First-principles data

At the r2SCAN+rVV10 level, one He atom in amorphous Y2Si2O7 (at one cell's bottleneck, in a ring of 3 Y, 3 Si and 6 O atoms, centred 1.92 Å from the nearest atom of the undisturbed glass, closest contact He to O 2.19 Å) (remark: not checked against measurements; a learned potential made the glass) shows an E_a for permeation (highest transition state on the easiest route through the glass vs. the free gas) of 0.82 eV, a migration barrier from the lowest-energy site to the highest saddle point on the most favorable path through the glass of 0.77 eV and a ZPE correction to the activation energy of permeation of 0.07 eV.
According to PBE0-D3(BJ) on r2SCAN+rVV10 geometries, one HF molecule in amorphous As2Se3 (at one cell's bottleneck, centred 2.54 Å from the nearest atom of the undisturbed glass, closest contact H to Se 2.44 Å) (remark: not checked against measurements; a learned potential made the glass) has an E_a for permeation (highest transition state on the easiest route through the glass vs. the free gas) of 0.06 eV and a migration barrier from the lowest-energy site to the highest saddle point on the most favorable path through the glass of 0.55 eV.
According to PBE0-D3(BJ) on r2SCAN+rVV10 geometries, one NO molecule in non-crystalline TiSi₂O₆ (at one cell's bottleneck, in a ring of 3 Ti, 4 Si and 7 O atoms, centred 2.12 Å from the nearest atom of the undisturbed glass, closest contact O to O 2.47 Å) (remark: not checked against measurements; a learned potential made the glass; the search can miss sites where the gas takes an electron or reacts; the top is approximate, as no saddle converged) has an E_a for permeation (highest transition state on the easiest route through the glass vs. the free gas) of 0.92 eV and a migration barrier from the lowest-energy site to the highest saddle point on the most favorable path through the glass of 1.19 eV.
According to PBE0-D3(BJ) on r2SCAN+rVV10 geometries, one Ne atom in amorphous Al3O3N (at one cell's bottleneck, in a ring of 6 Al, 3 N and 3 O atoms, centred 1.12 Å from the nearest atom of the undisturbed glass, closest contact Ne to Al 2.12 Å) (remark: not checked against measurements; a learned potential made the glass; bonds of the glass change; the top is approximate, as no saddle converged) has an E_a for permeation (highest transition state on the easiest route through the glass vs. the free gas) of 3.62 eV and a migration barrier from the lowest-energy site to the highest saddle point on the most favorable path through the glass of 2.91 eV.
According to r2SCAN+rVV10, one Ar atom in non-crystalline InGaZnO₄ (at one cell's bottleneck, in a ring of 3 Ga, 2 In and 5 O atoms, centred 1.79 Å from the nearest atom of the undisturbed glass, closest contact Ar to O 2.47 Å) (remark: not checked against measurements; a learned potential made the glass; bonds of the glass change; a lower path may be missing) has an E_a for permeation (highest transition state on the easiest route through the glass vs. the free gas) of 4.64 eV, a migration barrier from the lowest-energy site to the highest saddle point on the most favorable path through the glass of 4.16 eV and a ZPE correction to the activation energy of permeation of 0.04 eV.
At the r2SCAN+rVV10 level, one He atom in non-crystalline LaAlO₃ (at one cell's bottleneck, in a ring of 1 Al, 3 La and 4 O atoms, centred 1.21 Å from the nearest atom of the undisturbed glass, closest contact He to O 2.15 Å) (remark: not checked against measurements; a learned potential made the glass; bonds of the glass change; the top is approximate, as no saddle converged) shows an E_a for permeation (highest transition state on the easiest route through the glass vs. the free gas) of 1.25 eV, a migration barrier from the lowest-energy site to the highest saddle point on the most favorable path through the glass of 1.09 eV and a ZPE correction to the activation energy of permeation of 0.06 eV.
According to r2SCAN on r2SCAN+rVV10 geometries, one Kr atom in amorphous SnO2 (at one cell's bottleneck, in a ring of 6 Sn and 6 O atoms, centred 1.59 Å from the nearest atom of the undisturbed glass, closest contact Kr to O 2.48 Å) (remark: not checked against measurements; a learned potential made the glass; bonds of the glass change; a lower path may be missing) has an E_a for permeation (highest transition state on the easiest route through the glass vs. the free gas) of 6.70 eV and a migration barrier from the lowest-energy site to the highest saddle point on the most favorable path through the glass of 3.96 eV.
According to r2SCAN on r2SCAN+rVV10 geometries, one Ar atom in phosphosilicate glass with one P to eight Si (modelled as Si32P4O74) (at one cell's bottleneck, in a ring of 9 Si, 1 P and 10 O atoms, centred 1.56 Å from the nearest atom of the undisturbed glass, closest contact Ar to O 2.63 Å) (remark: not checked against measurements; the glass is a bond-switching model) has an E_a for permeation (highest transition state on the easiest route through the glass vs. the free gas) of 1.72 eV and a migration barrier from the lowest-energy site to the highest saddle point on the most favorable path through the glass of 1.80 eV.
According to PBE0-D3(BJ) on r2SCAN+rVV10 geometries, one Ar atom in Si-rich hydrogenated amorphous silicon nitride (a-SiN:H, 13 at.% H, Si₅₂N₅₆H₁₆ supercell) (at one cell's bottleneck, in a ring of 6 Si and 4 N atoms, centred 1.06 Å from the nearest atom of the undisturbed glass, closest contact Ar to H 2.13 Å) (remark: not checked against measurements; the glass is a bond-switching model) has an E_a for permeation (highest transition state on the easiest route through the glass vs. the free gas) of 5.18 eV and a migration barrier from the lowest-energy site to the highest saddle point on the most favorable path through the glass of 4.92 eV.
At the rev-vdW-DF2 on r2SCAN+rVV10 geometries level, one Ar atom in non-crystalline La₂Si₂O₇ (at one cell's bottleneck, in a ring of 3 La, 2 Si and 5 O atoms, centred 1.73 Å from the nearest atom of the undisturbed glass, closest contact Ar to La 2.68 Å) (remark: not checked against measurements; a learned potential made the glass; bonds of the glass change; one of the path's saddles is unconfirmed, so the barrier may be too low) shows an E_a for permeation (highest transition state on the easiest route through the glass vs. the free gas) of 2.69 eV and a migration barrier from the lowest-energy site to the highest saddle point on the most favorable path through the glass of 1.89 eV.
According to r2SCAN on r2SCAN+rVV10 geometries, one H2O molecule in non-crystalline GeO₂ (at the bottleneck of one simulation cell, centered 2.01 Å from the nearest atom of the unperturbed glass, shortest guest–host contact H···O 1.93 Å) (remark: not checked against measurements; a learned potential made the glass; one of the path's saddles is unconfirmed, so the barrier may be too low; a lower path may be missing) has an E_a for permeation (highest transition state on the easiest route through the glass vs. the free gas) of 0.02 eV and a migration barrier from the lowest-energy site to the highest saddle point on the most favorable path through the glass of 1.18 eV.
At the rev-vdW-DF2 on r2SCAN+rVV10 geometries level, one He atom in non-crystalline MgSiO₃ (at one cell's bottleneck, in a ring of 2 Mg, 3 Si and 5 O atoms, centred 1.75 Å from the nearest atom of the undisturbed glass, closest contact He to O 2.10 Å) (remark: not checked against measurements; a learned potential made the glass) shows an E_a for permeation (highest transition state on the easiest route through the glass vs. the free gas) of 1.19 eV and a migration barrier from the lowest-energy site to the highest saddle point on the most favorable path through the glass of 1.06 eV.
According to r2SCAN+rVV10, one CO molecule in amorphous SiOCN with 11% H (modelled as Si40O40N18C10H14) (at one cell's bottleneck, in a ring of 8 Si, 2 C, 1 N and 5 O atoms, centred 1.94 Å from the nearest atom of the undisturbed glass, closest contact C to H 2.32 Å) (remark: not checked against measurements; the glass is a bond-switching model; for the intact gas, which may also react with the glass) has an E_a for permeation (highest transition state on the easiest route through the glass vs. the free gas) of 0.97 eV, a migration barrier from the lowest-energy site to the highest saddle point on the most favorable path through the glass of 1.35 eV and a ZPE correction to the activation energy of permeation of 0.05 eV.
According to r2SCAN+rVV10, one NO molecule in low-density amorphous form of SiO₂ (single-cell bottleneck, center-to-nearest-atom distance 3.44 Å in the pristine glass, closest gas–glass approach 3.07 Å between O and O) (remark: not checked against measurements; the glass is a bond-switching model; the search can miss sites where the gas takes an electron or reacts; what the saddle joins is unconfirmed; the top is approximate, as no saddle converged) has an E_a for permeation (highest transition state on the easiest route through the glass vs. the free gas) of -0.18 eV, a migration barrier from the lowest-energy site to the highest saddle point on the most favorable path through the glass of 0.16 eV and a ZPE correction to the activation energy of permeation of 0.01 eV.
At the r2SCAN on r2SCAN+rVV10 geometries level, one He atom in BSG oxide with a 4:15 B-to-Si atomic ratio (simulation cell Si₃₀B₈O₇₂) (at one cell's bottleneck, in a ring of 8 Si and 8 O atoms, centred 2.14 Å from the nearest atom of the undisturbed glass, closest contact He to O 2.36 Å) (remark: not checked against measurements; the glass is a bond-switching model) shows an E_a for permeation (highest transition state on the easiest route through the glass vs. the free gas) of 0.24 eV and a migration barrier from the lowest-energy site to the highest saddle point on the most favorable path through the glass of 0.24 eV.
At the rev-vdW-DF2 on r2SCAN+rVV10 geometries level, one Kr atom in non-crystalline Zr₂Al₂O₇ (remark: not checked against measurements; a learned potential made the glass; in some cells the gas only turns or shifts at the saddle, or a lower path may be missing, or what the saddle joins is unconfirmed, or the barrier is only a lower bound for its path) shows an activation energy for permeation, from the gas phase to the top of the easiest path through the glass (median of 5 cells) of 6.34 eV and a median migration energy E_m of 5 model cells (deepest site to the peak of the lowest-barrier path across the glass) of 4.16 eV.